Simulation summary

PET-OMat-S (machine-learned potential) gives the PtNi3Al4 (110) surface [P4/mmm, no. 123] (10.2 Å film) a specific surface energy of 1.41 J/m^2.
PBE+D3(BJ) predicts that the (001) surface of rutile GeO2 [P42/mnm] (8.7 Å film) (remark: doubtful: it includes the strain energy of another functional's geometry) has a specific surface energy of 2.28 J/m^2.
DFT (PBE) predicts that the Ge2SiC (11-20) surface [P3m1, no. 156] (8.7 Å film) (remark: doubtful: it includes the strain energy of another functional's geometry) has a specific surface energy of 0.22 J/m^2.
DFT (PBEsol) gives the TaNbO5 (010) surface [Cm, no. 8] (3.8 Å film) a specific surface energy of 0.60 J/m^2.
DFT (PBEsol) gives the rock-salt cadmium oxide (001) surface (16.5 Å film) a specific surface energy of 0.68 J/m^2. Measurements on CdO (Fm-3m) find a mean surface energy of 0.5 J/m² (rough surface enthalpy from heat of dissolution of powder, heat of solution calorimetry).
DFT (PBEsol) predicts that the AgLiCl2 (10-10) surface [R-3m, no. 166] (6.5 Å film) has a specific surface energy of 0.28 J/m^2.
PET-OMat-S (machine-learned potential) gives the (110) surface of WMoGe2Si2 [C2/m] (6.0 Å film) a specific surface energy of 1.72 J/m^2.
PET-OMat-S (machine-learned potential) gives the (100) surface of B11 ZrAg [P4/nmm] (6.9 Å film) a specific surface energy of 1.53 J/m^2.